compound; space group; case; functional; remark; result
TaMoSSe3; P3m1; +1% biaxial strain in the (0001) plane; PBE+D3(BJ); -; "cell parameter a 3.356 Å; c lattice constant 12.45 Å; D_calc 7.464 g/cm^3; mean nearest-neighbour distance 2.525 Å; shortest bond length from Ta to its first coordination sphere 2.464 Å; longest Ta bond length in the first coordination shell 2.596 Å"
In6Al2N7Sb; Cm; -; DFT-r2SCAN; doubtful; density of states within about 0.4 eV of the Fermi energy 0.085 states/eV per atom